compound  space group  method  me* (DOS) [m₀]  CB effective density of states at room temperature [cm^-3]  energy of the next conduction band above the lowest one [eV]  effective mass of a hole (m*h) [m₀]  hole DOS effective mass [m₀]  hole effective density of states (Nv) at room temperature [cm^-3]
C9H7N3OS  P-1  r2SCAN+rVV10  8.4  6.1e+20  0.12  7.6  7.0  4.7e+20